First-principles data

Task: estimate the r²SCAN+rVV10 result for Fm-3m Pt(100) on I4/mmm Sr3Ti2O7(001) (remark: this method failed a lab check: work of separation).
Answer: work of separation 1.43 J/m²

Q: What does r²SCAN+rVV10 give for Pnma SrHfO3(010) on Fm-3m PbS(100)?
A: The work of separation is 1.37 J/m², the shortest distance across is 2.64 Å and the interface dipole is -0.311 eV.

Q: What does r²SCAN+rVV10 give for Mg(0001) (P63/mmc) on top of PaAs(100) (Fm-3m)?
A: The work of separation is 1.22 J/m², the shortest distance across is 2.69 Å and the contact potential is 0.572 eV.

Task: estimate the r²SCAN+rVV10 result for LiCl(100) (Fm-3m) on top of MnF2(100) (P42/mnm).
Answer: work of separation 0.329 J/m², shortest distance across 1.89 Å and interface dipole -0.747 eV

Q: What does r²SCAN+rVV10 give for GaAs(110) (F-43m) on top of B(11-20) (R-3m), lattice match 2?
A: The work of separation is 1.68 J/m², the shortest distance across is 2.00 Å and the interface dipole is 0.369 eV.

Q: What does r²SCAN+rVV10 give for Pd(100) (Fm-3m) on top of Hf5Te4(110) (I4/m)?
A: The work of separation is 2.78 J/m², the shortest distance across is 2.49 Å and the contact potential is 1.74 eV.

Task: estimate the r²SCAN+rVV10 result for VRh3(100) (Pm-3m) on top of CaO(100) (Fm-3m) (remark: this method failed a lab check: work of separation).
Answer: work of separation 1.32 J/m²

Q: What does r²SCAN+rVV10 give for HfO2(110) (Fm-3m) on top of SiB3(010) (Imma)?
A: The work of separation is 1.51 J/m², the shortest distance across is 1.74 Å and the interface dipole is -2.13 eV.

Task: estimate the r²SCAN+rVV10 result for P6/mmm ThNi2(0001) on Fm-3m CaO(100) (remark: this method failed a lab check: work of separation).
Answer: work of separation 1.18 J/m²

Q: What does r²SCAN+rVV10 give for NbSi2(0001) (P6222) on top of CaO(100) (Fm-3m) (remark: this method failed a lab check: work of separation)?
A: The work of separation is 0.914 J/m².

Task: estimate the r²SCAN+rVV10 result for In(101) (I4/mmm) on top of GaSe(0001) (P-6m2) (remark: this method failed a lab check: work of separation).
Answer: work of separation 0.309 J/m²

Task: estimate the r²SCAN+rVV10 result for Fm-3m BaSe(100) on Fm-3m Mg2Sn(110).
Answer: work of separation 0.708 J/m², shortest distance across 2.86 Å and interface dipole -1.91 eV

Task: estimate the r²SCAN+rVV10 result for La(100) (Fm-3m) on top of LiF(100) (Fm-3m) (remark: this method failed a lab check: work of separation).
Answer: work of separation 0.263 J/m²

Q: What does r²SCAN+rVV10 give for P6/mmm YbSi2(10-11) on P-3m1 La2O3(0001) (remark: this method failed a lab check: work of separation)?
A: The work of separation is 1.02 J/m².

Task: estimate the r²SCAN+rVV10 result for PbBrF(001) (P4/nmm) on top of ZnTe(110) (F-43m).
Answer: work of separation 0.247 J/m², shortest distance across 2.83 Å and interface dipole 0.100 eV

Q: What does r²SCAN+rVV10 give for SrO(100) (Fm-3m) on top of SnO2(100) (P42/mnm)?
A: The work of separation is 0.560 J/m², the shortest distance across is 2.61 Å and the interface dipole is -1.91 eV.

Task: estimate the r²SCAN+rVV10 result for Ni(001) on NbN(001) (rock salt structure).
Answer: work of separation 3.01 J/m², work of adhesion (at most twice the metal's surface energy) 3.01 J/m², contact angle 88.0 degrees and spacing 2.01 Å

Task: estimate the r²SCAN+rVV10 result for Sr4As2O(001) (I4/mmm) on top of Sr4P2O(001) (I4/mmm).
Answer: work of separation 1.36 J/m², shortest distance across 3.06 Å and interface dipole 0.223 eV

Q: What does r²SCAN+rVV10 give for BaTe(100) (Fm-3m) on top of BaS3(100) (P-421m), lattice match 2?
A: The work of separation is 0.424 J/m², the shortest distance across is 3.08 Å and the interface dipole is -0.531 eV.

Task: estimate the r²SCAN+rVV10 result for ZnSe(110) (F-43m) on top of PbTiO3(100) (P4mm).
Answer: work of separation 0.572 J/m², shortest distance across 2.01 Å and interface dipole 0.503 eV

Q: What does r²SCAN+rVV10 give for Pt(001) on a SnO2(100) substrate (remark: this method failed a lab check: a work of adhesion's change between two substrates)?
A: The work of separation is 1.46 J/m², the work of adhesion (at most twice the metal's surface energy) is 1.46 J/m² and the contact angle is 115 degrees.

Q: What does r²SCAN+rVV10 give for F-43m ZnS(110) on Fm-3m PbTe(100), fit 2?
A: The work of separation is 0.297 J/m², the shortest distance across is 2.74 Å and the interface dipole is 0.519 eV.

Task: estimate the r²SCAN+rVV10 result for La(111) on a SrF2(111) substrate (remark: this method failed a lab check: a work of adhesion's change between two substrates).
Answer: work of separation 0.630 J/m², work of adhesion (at most twice the metal's surface energy) 0.629 J/m² and contact angle 105 degrees

Task: estimate the r²SCAN+rVV10 result for Ni(100) (Fm-3m) on top of SrTiO3(100) (Pm-3m) (remark: this method failed a lab check: work of separation).
Answer: work of separation 2.23 J/m²